Calculated properties

SiI4 adsorbed on bare Cu(111), coverage 1.14 per nm², reacted: split into SiI (on Cu) and 3 × I (on Cu), 3 I-Si bonds opened; vdW-DF2; closest bonding distance of adsorbate Si to surface Cu: 2.31 Å